According to OFR2, Cd3Zn3S4Te2 (space group P3m1, trigonal) has a hole mass (harmonic mean over directions) of 0.272 m_e.

At the r²SCAN level, Na2InSbI6 (space group R3) shows a volume of 41.3 Å³ per atom.